DFT results

r2SCAN predicts that Sc6Ir7Ga16 (space group Fm-3m, #225) has a K0 of 145 GPa.
r2SCAN gives HfTi3N4 (space group Pm-3m) a shear modulus μ of 189 GPa and an elastic modulus of 467 GPa.
r2SCAN+rVV10 predicts that ilmenite-type ZnTiO3 (space group R-3) has a r2SCAN phonon thermal conductivity in the a direction at room temperature from Boltzmann transport theory of 7.29 W m⁻¹ K⁻¹, a b-axis κl at room temperature obtained by solving the BTE with the r²SCAN functional of 7.29 W m⁻¹ K⁻¹, a lattice contribution to the c-axis thermal conductivity at room temperature from Boltzmann transport theory at the r2SCAN level of 6.10 W m⁻¹ K⁻¹, a mean free path above which phonons carry half of the heat at room temperature (Boltzmann transport, r²SCAN) of 41.1 nm, an average lattice thermal conductivity κL at room temperature without isotope scattering (Boltzmann transport equation, r2SCAN) of 6.96 W m⁻¹ K⁻¹ and a 4-phonon to total scattering rate ratio for heat-carrying modes (phonon BTE, r2SCAN, 300 K) of 10.4 %.
r2SCAN, for the best-conducting or the mean polarisation gives Fe5Co3 (space group Im-3m, #229) (remark: above a zero of ε1 at 2.05 eV that is too damped to count) an energy of the lowest-lying plasmon mode for the most conducting or the mean polarization of 6.96 eV.
r2SCAN with the coupling to phonons predicts that orthorhombic CuS has a γ (r2SCAN) of 1.78 mJ/(mol K²).
r2SCAN gives a (122)-oriented surface of Mn6Fe2Co (space group Amm2, #38) a surface energy per unit area of 2.10 J/m².
r2SCAN, with independent particles predicts that LaFeSi (space group P4/nmm, #129) has an imaginary part of the film's refractive index at 365 nm of 2.24 and a film RI at 365 nm of 2.42.
r2SCAN, with independent particles predicts that Mn2FeAl3 (space group P4/mmm, #123) (gap: HSE06) has a thickness needed to block 193 nm light to OD 3 of 42 nm, a film RI at 193 nm of 1.82 and an imaginary part of the film's refractive index at 193 nm of 2.52.
PBEsol, with HSE06's band energies gives SnP2S6 (space group R3, #146) (remark: not converged) a momentum relaxation time τm for holes of 9 fs, a μp ∥ c (uniaxial crystal) of 0.0 cm²/Vs, a hole mobility along the highest-mobility axis (full matrix elements) of 20 cm²/Vs, a hole weighted mobility μw (mobility × DOS mass^(3/2)) of 120 cm²/Vs and a μp in the basal plane of a uniaxial (tetragonal, trigonal or hexagonal) crystal of 20 cm²/Vs.
r2SCAN predicts that MgPd5P (space group P4/mmm, #123) has an average volume per atom of 15.1 Å3/atom.
r2SCAN+U gives Li4Ni3Ti3Sb2O16 (space group Cm, #8) a density of 4.83 g cm⁻³ and an energy relative to competing phases of 24 meV per atom.
HSE06, with r2SCAN's spin-orbit correction gives GaSb3Se6 (space group P21/m, #11) a theoretical photodiode Eg of 0.66 eV.